amorphous Y2Si2O7, reaction Si-O + NH3 → Si-NH2 + H-O of one molecule with one Si-O bond, at one 1.67 Å bond picked as typical, with the attacked Si bonded to 4 O, and the leaving O to 2 Si at an angle of 123° to the bond by r²SCAN on r²SCAN+rVV10 geometries (remark: barely checked against measurements; a learned potential made the glass; other bonds change too; probably about 0.2 eV too low, to judge by coupled cluster on molecules; the search is unsure in glasses with a metal; includes the molecule's move from another atom, where it may react more easily) → activation barrier (from the molecule's lowest state beside the bond) 0.60 eV
gas-phase reaction Hf(OH)₃F + H₂O → Hf(OH)₄ + HF by r²SCAN-D4//ωB97X-D3(BJ) (remark: the same calculation in ωB97M-V missed its lab check on transition metals' reaction enthalpies) → reaction enthalpy at 298 K 59.3 kJ/mol
ZB InP, interstitial hydrogen atom complexed with an oxygen atom occupying a phosphorus lattice site, charge state +2, Cs symmetry by r²SCAN (remark: the structure may be metastable in r2SCAN) → bond length O-H (at the defect, 64-site cell, one k-point) 0.973 Å, net spin moment 0 μB
MgZnO2 (Pmc21), Ag on Mg's site, an ordered alloy by r²SCAN with HSE06 band edges (remark: less sure for a partly filled d or f shell; the host's gap may be too narrow; this method missed its lab check) → transition level above valence band (+1/0) 1.08 eV, transition level below conduction band (+1/0) 2.78 eV, transition level above valence band (0/-1) 1.99 eV, transition level below conduction band (0/-1) 1.88 eV
C (Fd-3m), S on C's site next to interstitial H, net spin 0 μB at charge +1 and 1 μB at charge 0 by HSE06 (remark: such values missed their lab check) → emission width at 0 K (hole capture at charge 0) 0.45 eV
zircon-type HfSiO₄, silicon-on-hafnium antisite complexed with a silicon-on-hafnium antisite, charge +3, spin 3/2, about C1 symmetry, nucleus: Si with 4 O at 1.60 to 1.67 Å, part of the defect, 4.03 Å from the atom with the most spin by HSE06 → net spin on the atom (in its Voronoi cell) 0.000 electrons
the gas-phase insertion HfI4 + SiF2 → Hf(SiF2I)I3 by ωB97M-V//ωB97X-D3(BJ) (remark: this method missed its lab check on transition metals' reaction enthalpies; the bond is only partly broken in the product) → reaction enthalpy at 298 K -30.5 kJ/mol, Gibbs energy of reaction at 100 °C and 1 bar 26.1 kJ/mol, Gibbs energy of reaction at 200 °C and 1 bar 41.9 kJ/mol, Gibbs energy of reaction at 300 °C and 1 bar 57.5 kJ/mol, Gibbs energy of reaction at 400 °C and 1 bar 73.1 kJ/mol
α-AlF3(01-12) with one added AlF3 unit, ligand transfer F* + TiCl4 → Cl* + TiFCl3, which hands Cl to the added Al atom (originally bonded to 5 F; already with 1 Cl in place of as many F), 1.92 nm² cell by rev-vdW-DF2//r²SCAN+rVV10 (remark: not checked against measurements) → adsorption energy before reaction (negative if bound) -1.26 eV, reaction energy (from the separated reactants to the separated products) 0.30 eV, reaction energy (from the separated reactants to the adsorbed products, before desorption) -1.22 eV, desorption energy of the gaseous product 1.52 eV
V_Al near the Si₃N₄/Al₀.₂₅Ga₀.₇₅N interface on the polar faces of Al₀.₂₅Ga₀.₇₅N, 1.4-Å depth in Al₀.₂₅Ga₀.₇₅N relative to interface 2, (0001̄) (N-polar) Al₀.₂₅Ga₀.₇₅N face adjoining Si₃N₄, bonded to 4 N atoms by HSE06 (remark: one site in one model; a metastable level; includes a wider rearrangement of the stack; not converged with the cell's size; this method missed its lab check) → transition level above valence band of Al0.25Ga0.75N (+1/-2) 2.00 eV
cubic SiC (3C, F-43m) with 3.12% of the silicon atoms replaced by manganese (1.5×10²¹ cm⁻³), neutral dopants on a regular lattice, r2SCAN cell of the dopant-free crystal, SOC off by TASK on r²SCAN geometries (remark: not checked against measurements) → band velocity relative to the undoped band's (corrected for the array's band folding, conduction band, at the level that one electron per dopant would reach) 0.90, spectral weight kept by the unfolded band (conduction band, at the level that one electron per dopant would reach) 84 %, share of the band on Mn (conduction band, at the level that one electron per dopant would reach) 15 %, share of the band on the replaced atom before doping (conduction band, at the level that one electron per dopant would reach) 2.3 %
rhombohedral Bi₂Se₃, tantalum atom occupying a bismuth lattice site by r²SCAN+rVV10 with HSE06 band edges + a hydrogenic model with r²SCAN's band mass (remark: spin-orbit coupling matters here, and is left out; less sure for a partly filled d or f shell; this method missed its lab check) → transition level above valence band (+2/+1) 0.80 eV, transition level below conduction band (+2/+1) 0.00 eV, transition level above valence band (+1/0) 0.81 eV, transition level below conduction band (+1/0) 0.00 eV
single Bi atom adsorbed at an A-type, square-microfaceted step of Hf(0001) by transition-state theory on r²SCAN+rVV10 with PBEsol's prefactor (remark: this method missed its lab check on barriers; the slab's magnetism may be an artefact) → rate per path of descending the step by a hop (25 °C) 0.035 s⁻¹, rate per path of descending the step by a hop (100 °C) 18 s⁻¹, rate per path of descending the step by a hop (250 °C) 21000 s⁻¹, rate per path of descending the step by a hop (400 °C) 1.1e+06 s⁻¹
Si₀.₅Ge₀.₅(100) with every Si–Ge dimer saturated by OH (on Si) and H (on Ge), adjacent dimers in a row oppositely oriented, N atom (in C8H25HfN4; bonded to H, 2 C and Hf) of reacted Hf(NMe2)4 (turned into C8H25HfN4 (with H from the slab, on O)), adsorbed at an areal density of 0.82/nm² by r²SCAN+rVV10 (remark: one random arrangement of the alloy; other products may be lower) → bond length N-H 1.02 Å, bond length N-C 1.47 Å, bond length N-Hf 2.49 Å, height above the adsorbate-free surface's top heavy atom 1.8 Å
interstitial H in amorphous In-Ge oxide (In:Ge = 5:1), 155-atom sample no. 3 by DD-PBE0 + transition-state theory with r²SCAN prefactors (remark: a learned potential made the glass; the activation energy is too high, to judge by measurements on In-Ga-Zn oxides) → log10 of the defect's diffusivity in cm²/s (charge +1, at 100 °C) -17.5, log10 of the defect's diffusivity in cm²/s (charge +1, at 200 °C) -14.0, log10 of the defect's diffusivity in cm²/s (charge +1, at 300 °C) -11.8, log10 of the defect's diffusivity in cm²/s (charge +1, at 400 °C) -10.2
clean (110) surface of tungsten, gain peak (mostly the C-H stretch of CH3 bonded to N; the lower in wavenumber of 2 such) in the infrared difference spectrum (after less before, reacting groups only, field normal to the surface, 20 cm-1 line width) of the step SiMe3(NMe2) → SiMe3* + NMe2*, in-plane cell area of 1.1 nm² by r²SCAN+rVV10 (remark: not checked against measurements; the product may have lower forms) → infrared intensity gained (per cell, as that of one line of the same height) 3.6 km/mol
GB diffusion of Cl in fcc Ir, Σ9 (221)[11̄0] symmetric tilt boundary by r²SCAN (remark: this method missed its lab check) → energy of the substitutional Cl above the most stable state of Cl there 0.00 eV, energy of the pair of substitutional Cl and a vacancy on Ir sites above the most stable state of Cl there 0.24 eV, energy of the Cl interstitial or interstitialcy above the most stable state of Cl there 1.77 eV
an extra Pd atom in amorphous TiN, relaxed from the largest voids, mean over sites by RPBE on r²SCAN geometries (remark: not checked against measurements; a learned potential made the glass; the glass settled further at some sites) → solution energy (against bulk Pd) 0.25 eV
gas-phase dissociation YEt2(OH) → YEt(OH) + C2H5 by CCSD(T)//ωB97X-D3(BJ) (remark: not checked against measurements) → bond dissociation energy at 0 K 2.73 eV
quartz (SiO₂) (P3₂21), oxygen interstitial complexed with a sulfur atom occupying an oxygen lattice site, charge -1, spin 1/2, about C1 symmetry, nucleus: S with 1 Si at 2.09 Å and 1 O at 2.40 Å, part of the defect and with the most spin by r²SCAN on HSE06 geometries (remark: this charge is never the stable one) → quadrupole coupling eQVzz/h of ³³S -36.2 MHz, net spin on the atom (in its Voronoi cell) 0.728 electrons
amorphous InGaZnO_x (In/Ga/Zn molar ratio 4/1/1), In atom (bonded to 5 O at 2.07 to 2.25 Å), defect-free, melt-quenched sample 6 by r²SCAN with semicore states (remark: such values missed their lab check, which had only other elements; a learned potential made the glass) → quadrupole coupling C_Q of ¹¹⁵In 374 MHz
reaction Ti(N(CH3)2)3(Cp)* → Ti(N(CH3)2)2(Cp)* + N(CH3)2* on Si/Ti-terminated C54-TiSi2(131) (axes a < b < c) by optB88-vdW//rev-vdW-DF2 (remark: this method puts whole depositions too far uphill; an adsorbate's ring lies on the surface, and has nearly left its metal) → reaction energy (each species adsorbed separately) -2.16 eV
the reaction PtF6* + B* → PtF5* + BF* on Pt(111) by rev-vdW-DF2 → Pt-F distance in the transition state (breaking bond) 2.01 Å, F-B distance in the transition state (forming bond) 2.23 Å, magnitude of the transition state's imaginary frequency (rigid slab) 27 cm-1, net Bader charge on the adsorbate in the transition state -0.33 e, zero-point correction to the forward barrier -0.02 eV
β-Si₃N₄(0001) with 6.0 NH₂ and 6.0 NH per nm² after 6.0 NH₂ per nm² were exchanged for Cl, one impact of a neutral 25 eV Ar atom, normal incidence, impact parameters 0.08 Å to H (0.7 Å above the surface) and 0.49 Å to N (0.1 Å below), slab at 0 K, depth measured from the topmost host atom, positive inward by r²SCAN molecular dynamics (remark: one trajectory, not a mean) → gain in potential energy (at 35.9 fs) 11.78 eV, gain in potential energy (at 44.3 fs) 10.49 eV, gain in potential energy (at 87.8 fs) 14.21 eV, gain in potential energy (at 123.7 fs) 12.33 eV, gain in potential energy (at 169.5 fs) 7.88 eV, gain in potential energy (at 199.6 fs) 8.87 eV
zinc-blende GaAs (F-43m), S on As's site next to Si on Ga's site, charge 0, C3v symmetry by HSE06 at r²SCAN's lattice → mean distance from S to 3 Ga neighbours (for the defect's S, 64-site cell, one k-point) 2.346 Å, mean distance from Si to 3 As neighbours (for the defect's Si, 64-site cell, one k-point) 2.436 Å